DFT results

| crystal | symmetry | system | experiment | method | remark | computed band gap [eV] |
|---|---|---|---|---|---|---|
| orthorhombic tantalum monoboride | Cmcm | [100], [010] shear strain component = +1.5% | unstrained TaB (Cmcm): band gap 0 eV (a metal, no gap) | HSE06 hybrid DFT | - | 0.0 |
| AcAgOSe | P4/nmm | - | - | CAM-B3LYP | - | 4.6 |
| orthorhombic Pt-Ag compound PtAg | Pmmn | - | - | HSE06 hybrid DFT | doubtful | 0.0 |
| orthorhombic WAlSeS<sub>3</sub> | Amm2 | - | - | r2SCAN meta-GGA | - | 0.0 |